We ran r2SCAN meta-GGA on the (001) surface of In8Sn (I4/mmm) (7.5 Å film) (remark: doubtful) and found that its density of states within about 0.2 eV of the Fermi level is 0.398 states/eV per atom. We ran DFT (PBEsol) on the (100) surface plane of CuIn₃Sr (I4mm, no. 107) (4.5 Å thin film) and found that its density of states within about 0.2 eV of the Fermi level is 0.860 states/eV per atom. We ran HSE06 hybrid DFT on a thin (10-10)-oriented layer of As₂SSc₃ (around 10 Å thick, {211} surface in the parent cubic setting) and found that its density of states within about 0.2 eV of the Fermi level is 0.565 states/eV per atom. We ran HSEsol on a thin (11-20)-oriented layer of PdScSi (thickness t ≈ 11 Å (ordered-cell indices), Ag substitution at the outermost Pd sites) and found that its density of states within about 0.2 eV of the Fermi level is 0.365 states/eV per atom.